First-principles data

r2SCAN meta-GGA predicts that Nb6NiPt (Pm-3) has a density of states within about 0.2 eV of the Fermi level of 1.100 states/eV per atom.
MS-PBEl gives K<sub>2</sub>TiN<sub>2</sub> (P-3m1, no. 164) (+2.4% biaxial strain parallel to (0001), zero out-of-plane strain) a density of states within about 0.2 eV of the Fermi level of 0.493 states/eV per atom.